First-principles data

Q: What does RPBE give for a single Ru adatom on Co(0001) with Al in a quarter of its top layer (remark: the added element's arrangement is assumed)?
A: The nearest-neighbor Co distance at the saddle point of the minimum-barrier hop is 2.25 Å, the saddle-point height over the outermost atom of the clean surface, lowest-energy hopping path is 1.53 Å, the QTAIM (Bader) charge at the saddle point of the lowest-barrier hop is -0.58 e and the magnitude of the adatom's Hirshfeld spin moment at the transition state of the lowest-barrier hop is 1.70 μ_B.